Computed values

In₂K₂SiS₄ in #18 | r2SCAN | formation energy per atom: -0.96 eV per atom
Zr3C in P63/mmc | PBEsol | electron-phonon resistivity at 300 K: 36.4 μΩ·cm
BiAg₆O₈ in #225 | r2SCAN | formation energy per atom: -0.32 eV per atom
Th₂AuON in #119 | r2SCAN | theoretical density: 11.37 g/cc | signed distance to the hull of all other phases (positive above): 42 meV/atom | energy of cohesion: 6.74 eV per atom | electronic DOS g(E_F): 0.59 per eV per atom